First-principles data

An O atom (bonded to 4 Zn; 3.21 Å from the defect) at an O vacancy (charge +2; the missing O was bonded to 2 Ga and 1 Zn; nearest metals Ga at 1.6 Å, Zn at 1.9 Å, Zn at 2.5 Å, Ga at 2.8 Å and Zn at 3.1 Å) in amorphous-phase InGaZnO4 was studied in r²SCAN (remark: such values missed their lab check; a learned potential made the glass; includes a lasting rearrangement of the glass), where its ¹⁷O NMR quadrupolar coupling parameter C_Q equals -1.69 MHz and its EFG asymmetry parameter η equals 0.69.